DFT results

* HgTaO3 (P-31m): DD-RSH-CAM with spin-orbit coupling computed DD-RSH-CAM direct–fundamental gap difference E<sub>g</sub>,dir − E<sub>g</sub> 0.13 eV
* wurtzite GaSb: DD-RSH-CAM with spin-orbit coupling computed DD-RSH-CAM direct–fundamental gap difference E<sub>g</sub>,dir − E<sub>g</sub> 0.00 eV
* Sr3Cd3Sb4 (I-43d): DD-RSH-CAM with spin-orbit coupling computed DD-RSH-CAM direct–fundamental gap difference E<sub>g</sub>,dir − E<sub>g</sub> 0.13 eV
* InKTe<sub>2</sub> (I4/mcm): DD-RSH-CAM with spin-orbit coupling computed DD-RSH-CAM direct–fundamental gap difference E<sub>g</sub>,dir − E<sub>g</sub> 0.37 eV
* CsSb<sub>3</sub>O<sub>4</sub>I<sub>2</sub> (P1): DD-RSH-CAM with spin-orbit coupling computed DD-RSH-CAM direct–fundamental gap difference E<sub>g</sub>,dir − E<sub>g</sub> 0.02 eV
* Bi2I5Cl (Cm): DD-RSH-CAM with spin-orbit coupling computed DD-RSH-CAM direct–fundamental gap difference E<sub>g</sub>,dir − E<sub>g</sub> 0.07 eV
* NaAsSe<sub>2</sub> (Pm): DD-RSH-CAM with spin-orbit coupling computed DD-RSH-CAM direct–fundamental gap difference E<sub>g</sub>,dir − E<sub>g</sub> 0.07 eV
* In<sub>3</sub>TlI<sub>4</sub> (Pm): DD-RSH-CAM with spin-orbit coupling computed DD-RSH-CAM direct–fundamental gap difference E<sub>g</sub>,dir − E<sub>g</sub> 0.02 eV
* YSbBr6 (R3): DD-RSH-CAM with spin-orbit coupling computed DD-RSH-CAM direct–fundamental gap difference E<sub>g</sub>,dir − E<sub>g</sub> 0.06 eV
* GeNF (Pca21): DD-RSH-CAM with spin-orbit coupling computed DD-RSH-CAM direct–fundamental gap difference E<sub>g</sub>,dir − E<sub>g</sub> 0.00 eV
* Tl2CaS2 (P-3m1): DD-RSH-CAM with spin-orbit coupling computed DD-RSH-CAM direct–fundamental gap difference E<sub>g</sub>,dir − E<sub>g</sub> 0.47 eV
* MgLi<sub>2</sub>H<sub>4</sub> (Pbam): DD-RSH-CAM computed DD-RSH-CAM direct–fundamental gap difference E<sub>g</sub>,dir − E<sub>g</sub> 0.63 eV
* RbAgS (Cmcm): DD-RSH-CAM with spin-orbit coupling computed DD-RSH-CAM direct–fundamental gap difference E<sub>g</sub>,dir − E<sub>g</sub> 0.45 eV
* BiCs<sub>3</sub>Cl<sub>6</sub> (Fm-3m): DD-RSH-CAM with spin-orbit coupling computed DD-RSH-CAM direct–fundamental gap difference E<sub>g</sub>,dir − E<sub>g</sub> 0.00 eV